Calculated properties

The etch step (*O)SiF3 + HCl(g) → *OH + SiClF3(g) (HCl breaking the last Si-O back bond; once the site has reacted with 3 HF) on bare α-quartz SiO2(0001), closed by siloxane bridges (1.44 nm² cell) was studied in HSE06-D3(BJ)//r2SCAN+rVV10 with a CCSD(T) cluster correction (remark: r2SCAN+rVV10 missed its lab check on barriers), where its ΔE‡ relative to the adsorbed reactants equals 1.64 eV, its transition-state energy minus the sum of the isolated reactant energies equals 1.40 eV, its reverse barrier height measured from the adsorbed product state equals 1.28 eV and its overall barrier height (greatest energy of any state above any preceding one, desorption steps included) equals 1.64 eV.